tetragonal MoAuZn (P4mm) by r²SCAN+SOC → density of electronic states g(E) within roughly 0.2 eV on either side of the Fermi level 0.580 states/eV per atom
BaSr2Tl3Sn3H3 (R3) by rev-vdW-DF2 → computed electronic band gap 0.00 eV